[PBEsol ΔSCF on r2SCAN+rVV10 geometries] clean a-HfO2 slab, surface Hf atom (bonded to 6 O; 1.3 Å below the surface's top heavy atom; one of 2 alike) (remark: its lab check passed, but had no case like this; one small patch, and a learned potential made the glass; less sure for a transition metal in a compound): ΔE_B(Hf 4f7/2) relative to the substrate line = -0.39 eV